* NiPd3Pt4 (C2/m): r2SCAN Drude plasma energy ħΩ_p 4.87 eV, vF,rms 3.24 ×10⁵ m/s, product of electrical resistivity ρ and carrier mean free path λ 8.20 ×10⁻¹⁶ Ω m², lowest Drude plasma frequency 4.41 eV, maximum Drude plasma frequency 5.19 eV, product of bulk resistivity and mean free path (ρ0λ) along the optimal axis 7.26 ×10⁻¹⁶ Ω m²
* As4S3Sc8 (C2/m): r2SCAN incompressibility 88 GPa
* LiN4Sr2Tc (P2_1/m): r2SCAN shifted to the HSE06 gap calculated optical absorption onset relative to Eg 0.42 eV, lowest photon energy with direct absorption coefficient α_dir ≥ 10 μm⁻¹ 3.40 eV, optical absorption coefficient for vertical transitions at a wavelength of 589 nm 0.00 per μm, theoretical maximum power conversion efficiency of a 0.5 μm thick solar cell from direct absorption 7.2 %
* BiCa2MnO6 (C2/m): HSE06 maximum magnitude of the atomic-sphere moment μ(Mn) 3.29 μB
* Ni4P4TiZr2 (Pm): r2SCAN ρ × λ (worst axis) 123 ×10⁻¹⁶ Ω m²
* La6PSb2Se3 (C2/m): r2SCAN+rVV10 absorptive part of the interband relative permittivity at 0.5 eV 21, absorptive part of the interband relative permittivity at 0.75 eV 5.2, absorptive part of the interband relative permittivity at 1 eV 2.0, absorptive part of the interband relative permittivity at 1.25 eV 1.1, absorptive part of the interband relative permittivity at 1.5 eV 0.78, absorptive part of the interband relative permittivity at 2 eV 3.8
* BaIn6Ni (P4/mmm): r2SCAN volume per atom 25.7 Å³/atom
* F8HgLi2Rb3 (P-3m1): r2SCAN Drude plasma energy ħΩ_p 0.59 eV, vF,rms 0.62 ×10⁵ m/s, product of electrical resistivity ρ and carrier mean free path λ 95.0 ×10⁻¹⁶ Ω m², lowest Drude plasma frequency 0.30 eV, maximum Drude plasma frequency 0.69 eV, product of bulk resistivity and mean free path (ρ0λ) along the optimal axis 72.5 ×10⁻¹⁶ Ω m²